Simulation summary

Crystal; Theory; Remark; Segregation energy from the same defect in bulk TiN (negative if bound) [eV]
diffusion of the pair of substitutional O and a vacancy on N sites along the Σ5 (210)[001] symmetric tilt grain boundary in rock-salt TiN; DFT-PBEsol; not checked against measurements; -0.37